Compound  Space group  System  Functional  min. optical phonon freq. at Γ (imag. as negative) [cm⁻¹]
Al$_{3}$Ca$_{2}$Ga$_{5}$  P2  -  PET-OMAD-S (machine-learned potential)  36.38
Cu$_{2}$LaO$_{4}$Sc  P-3m1  -  SevenNet-l3i5 (machine-learned potential)  35.74
ScAgNiGa  P63mc  -  PET-OMat-S (machine-learned potential)  81.30
Fe$_{3}$MnS$_{4}$  P-42m  -  SevenNet-0 (machine-learned potential)  99.92
TiSiC2  P63mc  -  GGA-PBEsol  75.72
C$_{6}$H$_{7}$NO$_{3}$  P2$_{1}$/m  at 3 GPa  rVV10  50.74
Ag$_{4}$Ba$_{2}$Ge$_{3}$In  P-4m2  -  PET-OMAD-S (machine-learned potential)  44.19
MoZn12  Im-3  -  PET-OMat-S (machine-learned potential)  32.30
LiTaF6  P42/mcm  -  PET-MAD-S 1.6 (machine-learned potential)  -146.3
LiPd$_{2}$Pt  P4/mmm  -  PET-OMat-S (machine-learned potential)  119.3
MgNiSc$_{2}$  P4/mmm  -  PET-OMat-S (machine-learned potential)  131.1
AsIn$_{8}$P$_{3}$Pb$_{2}$  Pm  -  GGA-PBEsol  31.26